When a neutral V_Na center in NaHF2 in I4/mcm (32-atom cell) is calculated with DFT-r2SCAN, the total spin magnetic moment of the cell is 1 μ_B and the maximum site-projected spin moment is 0.092 μ_B. We ran vdW-DF-C09 on an Au_Fe center in FeAl2O4 spinel (1 in 4) and found that its total spin magnetic moment of the cell is 4.029 μ_B and its maximum site-projected spin moment is 3.682 μ_B. We ran DFT-PBEsol on Sr substituting for Y in tetragonal YOCl in P4/nmm (1 in 8) (remark: doubtful) and found that its total spin magnetic moment of the cell is 0.000 μ_B and its maximum site-projected spin moment is 0.000 μ_B. We ran DFT-r2SCAN on a neutral V_Cl center (3-fold site) in cotunnite-type BaCl2 (24-atom cell) and found that its total spin magnetic moment of the cell is 1.003 μ_B and its maximum site-projected spin moment is 0.020 μ_B. When Sb substituting for Se in Cd4S2TeSe in Pmm2 (1 in 4) is calculated with DFT-PBEsol (remark: doubtful: the moment doesn't fit the electron count, so bands are partly filled on this k-mesh), the total spin magnetic moment of the cell is 0.777 μ_B and the maximum site-projected spin moment is 0.158 μ_B. We ran DFT-PBEsol on an Al_Ge center in ordered Ge1.5Si1.5N4 in P-6 (8.33% Al) (remark: doubtful: the moment doesn't fit the electron count, so bands are partly filled on this k-mesh) and found that its total spin magnetic moment of the cell is 0.561 μ_B and its maximum site-projected spin moment is 0.147 μ_B. When a neutral Si vacancy in SiO2 in Fddd (36-atom cell) is calculated with DFT-PBEsol, the total spin magnetic moment of the cell is 3.999 μ_B and the maximum site-projected spin moment is 0.793 μ_B. We ran DFT-PBEsol on a neutral V_N center in CuAu-ordered Ga0.5Al0.5N (32-atom cell) and found that its total spin magnetic moment of the cell is 0.925 μ_B and its maximum site-projected spin moment is 0.129 μ_B. We ran PW91 on a Ta_Zr center in reidite (ZrSiO4) (1 in 4) and found that its total spin magnetic moment of the cell is 1 μ_B and its maximum site-projected spin moment is 0.730 μ_B. We ran WC on B substituting for C in C in Fd-3m (1 in 32) (remark: doubtful) and found that its total spin magnetic moment of the cell is 0.136 μ_B and its maximum site-projected spin moment is 0.005 μ_B. When a N_C center (site 3 of 5) in PbSi4C5 in R3m (1 in 15) is calculated with DFT-PBE (remark: doubtful), the total spin magnetic moment of the cell is 0.231 μ_B and the maximum site-projected spin moment is 0.029 μ_B. We ran DFT-PBE on a Ta_W center (site 2 of 2) in MgZnW2O8 in P2 (1 in 4) and found that its total spin magnetic moment of the cell is 1 μ_B and its maximum site-projected spin moment is 0.108 μ_B. When a neutral V_P center (site 1 of 2) in B3P2Sb in P3m1 (24-atom cell) is calculated with DFT (LDA), the total spin magnetic moment of the cell is 1 μ_B and the maximum site-projected spin moment is 0.124 μ_B. We ran DFT-r2SCAN on a C_N center (next to 2 In and 4 Sc) in ordered Sc0.75In0.25N in I4/mmm (12.5% C) (remark: doubtful: the moment doesn't fit the electron count, so bands are partly filled on this k-mesh) and found that its total spin magnetic moment of the cell is 0.525 μ_B and its maximum site-projected spin moment is 0.143 μ_B. When a Zn_Ga center (6-fold site) in GaAlO3 in Cm (1 in 6) is calculated with DFT-r2SCAN, the total spin magnetic moment of the cell is 1 μ_B and the maximum site-projected spin moment is 0.139 μ_B. When Cd substituting for Mn (site 1 of 2) in Mn3O4 in I41/amd (1 in 12) is calculated with DFT-r2SCAN (remark: not the ground state), the total spin magnetic moment of the cell is 47 μ_B and the maximum site-projected spin moment is 4.435 μ_B. When a Te_Cl center in ScCl3 in R-3 (under +1.5% of biaxial strain in the (0001) plane, 1 in 24) is calculated with DFT-PBEsol, the total spin magnetic moment of the cell is 1 μ_B and the maximum site-projected spin moment is 0.781 μ_B. When a Sb_Cd center (site 3 of 3) in ordered Cd0.5Zn0.5Te in P3m1 (1 in 12) is calculated with r²SCAN+D3(BJ)-ATM (remark: doubtful: the moment doesn't fit the electron count, so bands are partly filled on this k-mesh), the total spin magnetic moment of the cell is 0.772 μ_B and the maximum site-projected spin moment is 0.229 μ_B. When Hg substituting for Na in NaNCO in R3m (1 in 8) is calculated with DFT (LDA) (remark: doubtful: the moment doesn't fit the electron count, so bands are partly filled on this k-mesh), the total spin magnetic moment of the cell is 0.875 μ_B and the maximum site-projected spin moment is 0.185 μ_B. We ran HSEsol on a Se_Br center in a sheet of MoAsBr (1 in 12) (remark: doubtful) and found that its total spin magnetic moment of the cell is 1 μ_B. When a neutral V_O center in CsYO2 in P63/mmc (32-atom cell) is calculated with DFT-PBE, the total spin magnetic moment of the cell is 0.000 μ_B and the maximum site-projected spin moment is 0.000 μ_B. When a Si_Ga center (site 1 of 2) in Ga2AlAs3 in P3m1 (1 in 8) is calculated with DFT-r2SCAN (remark: doubtful), the total spin magnetic moment of the cell is 0.316 μ_B and the maximum site-projected spin moment is 0.030 μ_B. We ran DFT-PBEsol on a neutral Cu_Ga center in Cu2GaAlO4 in P-3m1 (under -1.2% of biaxial strain in the (0001) plane, 32-atom cell) (remark: doubtful: the moment doesn't fit the electron count, so bands are partly filled on this k-mesh) and found that its total spin magnetic moment of the cell is 1.639 μ_B and its maximum site-projected spin moment is 0.697 μ_B. When a neutral V_O center (site 5 of 8) in ordered Zr0.25Ti0.75O2 in Cm (36-atom cell) is calculated with DFT-PBEsol (remark: doubtful: the moment doesn't fit the electron count, so bands are partly filled on this k-mesh), the total spin magnetic moment of the cell is 0.666 μ_B and the maximum site-projected spin moment is 0.159 μ_B.